First-principles data

Crystal & Space group & Case & Method & Remark & Result \\
\hline
Co$_{5}$Ge$_{2}$Si$_{3}$ & #123 & +2.25% biaxial strain in the (001) plane & GGA-PBEsol & - & a 2.811 Å; lattice parameter c 14.11 Å; mass per unit volume 7.807 g cm⁻³; mean nearest-neighbour distance 2.407 Å; shortest bond length from Si to its first coordination sphere 2.361 Å; longest Si–X distance (X = first-shell neighbor) 2.411 Å \\
GaB$_{2}$AsSb$_{2}$ & #44 & - & PET-OMAD-S+D3(BJ) (machine-learned potential) & - & Debye temperature (elastic) 383.5 K \\
BaSrRu$_{2}$O$_{6}$ (barium strontium ruthenium oxide) & #225 & -1% biaxial strain in the (111) plane & GGA-PBEsol & - & volume per atom 12.2 Å3/atom \\
La$_{3}$Ge$_{7}$ (lanthanum germanide) & #65 & - & PBE+D3(BJ) & doubtful: it includes the strain energy of another functional's geometry & E$_{form}$ -0.62 eV/atom \\
MnFePtNi9 & P3m1 & - & GGA-PBEsol & - & density of electronic states g(E) within roughly 0.4 eV on either side of the Fermi level 1.125 states/eV per atom; degree of spin polarisation around E$_{F}$ -36.83 %; maximum site-projected spin moment 3.291 Bohr magnetons \\
monoclinic CuMnO$_{2}$ & - & - & PW91 & not the ground state & calculated band gap 0.00 eV \\
SnWO$_{5}$ (tin tungsten oxide) & #51 & -2.4% biaxial strain in the (001) plane & rev-vdW-DF2 & - & density of electronic states g(E) within roughly 0.4 eV on either side of the Fermi level 0.137 states/eV per atom; mean in-plane stress σ$_{∥}$ (positive = tensile) -4.854 GPa \\
MgZn3O4 & P3m1 & -2.4% biaxial strain in the (11-20) plane & GGA-PBEsol & without LO-TO splitting & highest phonon wavenumber at q = 0 (without LO–TO splitting) 588 cm-1 \\
lithium formate monohydrate (LiCH$_{3}$O$_{3}$) & - & -1% biaxial strain in the (001) plane & MACE-MPA-0+D3(BJ) (machine-learned potential) & without LO-TO splitting & highest phonon wavenumber at q = 0 (without LO–TO splitting) 3424 cm-1 \\
WMo$_{3}$S$_{8}$ (tungsten molybdenum sulfide) & #25 & -1% biaxial strain in the (010) plane & MACE-MPA-0+D3(BJ) (machine-learned potential) & - & energy relative to the unstrained structure 4.101 meV per atom; mean in-plane stress σ$_{∥}$ (positive = tensile) -3.776 GPa \\
GeSi$_{2}$C$_{2}$ & #160 & - & vdW-DF & - & E$_{form}$ 0.68 eV/atom \\
Sc2In2AlN5 & R3m & -1.2% biaxial strain in the (0001) plane & GGA-PBE & - & energy relative to the unstrained structure 4.652 meV per atom; mean in-plane stress σ$_{∥}$ (positive = tensile) -5.477 GPa \\
intermetallic RuCoSn$_{8}$ & #120 & - & SevenNet-0 (machine-learned potential) & - & volume per atom 23.1 Å3/atom \\
CrFeBP & Pmn21 & - & PBE+D2 & doubtful: it includes the strain energy of another functional's geometry & E$_{form}$ -0.25 eV/atom \\
BeLa2Sb2S & P-6m2 & - & r²SCAN & - & mass per unit volume 4.465 g cm⁻³; mean nearest-neighbour distance 2.708 Å; a 4.545 Å; lattice parameter c 11.69 Å; ⟨d$_{NN}$⟩ (S site, 6-fold coordination) 3.239 Å \\
CaC2-type LuC2 & I4/mmm & - & GGA-PBEsol & - & lowest zone-center optical phonon frequency (negative if imaginary) 332.6 cm-1 \\